Computed values

gas-phase reaction SiH3OCH(CH3)2 → SiH2OCH(CH3)2 + H
functional: a collision-limit estimate on ωB97M-V//PBE0-D3(BJ) with Lindemann falloff
remark: not checked against measurements
log₁₀ kub (s⁻¹), upper bound at T = 300 °C and p(N2) = 100 Pa: -18.5

the gas-phase reaction CH3N(CH3)CH2C(CH3)O → CH3C(CH2)O + N(CH3)2
functional: a collision-limit estimate on ωB97M-V//PBE0-D3(BJ) with Lindemann falloff
remark: not checked against measurements
log₁₀ kub (s⁻¹), upper bound at T = 300 °C and p(N2) = 100 Pa: -7.2